Calculated properties

Within PBEsol, the La-Y-Th compound La6YTh [#225] is found to have an ωln of 7.4 meV, a London magnetic penetration depth of the defect-free crystal of 90 nm, a ξ_clean of 11 nm, a superconducting gap anisotropy on the Fermi surface of 15 % and a λ⟨ω²⟩ of 107 meV². Within r2SCAN+rVV10, NaAlSi [P4/nmm] is found to have an E_f of -0.14 eV per atom.